DFT results

trigonal CuScS2 (copper scandium sulfide) (P3m1, #156) by r2SCAN+D4 → minimum splitting between the top two valence bands near the VBM 0.00 eV, smallest principal effective mass of holes 0.73 mₑ, largest principal effective mass of holes 0.88 mₑ, splitting between the top two valence bands at the VBM 0.00 eV, limited conduction-band density-of-states mass 2.17 mₑ
rhombohedral NaScTi2O6 (sodium scandium titanium oxide) (R3, #146) by HSE06 → theoretical energy band gap 4.97 eV